Calculated properties

optB88-vdW//PBE0-D3(BJ) run on gas-phase reaction vtms → Si(CH2)(CH3)2 + C2H4, vtms: vinyltrimethylsilane, SiC5H12 (remark: the same calculation in ωB97M-V missed its lab check on main-group barriers) finished: enthalpy barrier at 298 K for one step = 326.9 kJ/mol
CCSD(T)//PBE0-D3(BJ) run on gas-phase reaction In(tBu)Cl2 → InHCl2 + Me2C=CH2 (remark: not checked against measurements) finished: one-step enthalpic barrier at 298 K = 212.9 kJ/mol
CCSD(T)//PBE0-D3(BJ) run on the gas-phase reaction SiMe3(NEt2) + H2O → SiMe2(NEt2)(OH) + CH4 (remark: not checked against measurements; the barrier from the reactants' complex may be much higher) finished: ΔH‡ (298 K), one step, relative to separated reactants = 189.6 kJ/mol
ωB97M-V//PBE0-D3(BJ) run on gas-phase reaction MoOF3 + NH3 → MoOF2(NH2) + HF (remark: not checked against measurements; the saddle lies below the separated products; the barrier from the reactants' complex may be much higher) finished: ΔH‡ (298 K), one step, relative to separated reactants = 17.5 kJ/mol, ΔG‡ (298 K, 1 bar), one step, relative to separated reactants = 63 kJ/mol, ΔG‡ (500 K, 1 bar), one step, relative to separated reactants = 94 kJ/mol, ΔG‡ (700 K, 1 bar), one step, relative to separated reactants = 124 kJ/mol
PBE0-D3(BJ)//ωB97X-D3(BJ) run on the gas-phase reaction CoCp(CO)2 + Si(OH)4 → Co(OSi(OH)3)(CO)2 + CpH, second reactant: a molecular model of a silanol, in a model with no Si-H; surface modeled: silica (remark: not checked against measurements; the saddle lies below the separated products) finished: ΔH‡(298 K) relative to separated reactants on the triplet surface = 80.7 kJ/mol
PBE0-D3(BJ) run on gas-phase reaction AlH3(NMe3) → AlH(NMe3) + H2 (remark: not checked against measurements) finished: one-step enthalpic barrier at 298 K = 254.7 kJ/mol, Δ‡S (one step, 298 K, 1 bar) = 14 J/(mol K)
CCSD(T)//ωB97X-D3(BJ) run on vapor-phase conversion of Ga(CH₃)₃ and SiCl₄ into Ga(CH₃)₂Cl and SiCl₃CH₃ by exchange of ligands (remark: not checked against measurements; its basis overbinds saddles with such heavy atoms, so the barrier is probably too low) finished: Δ‡H at 298 K (singlet PES, referenced to separated reactants) = 107.2 kJ/mol
r2SCAN-D4//ωB97X-D3(BJ) run on gas-phase reaction Si(CH3)2(N(CH3)2)2 + cyclo[OSiH2OSiH2] → Si(CH3)2(N(CH3)2)(OSiH2OSiH2N(CH3)2), second reactant: a molecular model of a siloxane ring of two Si; surface modeled: silica (remark: not checked against measurements) finished: Δ‡H at 298 K (singlet PES, referenced to separated reactants) = 7.7 kJ/mol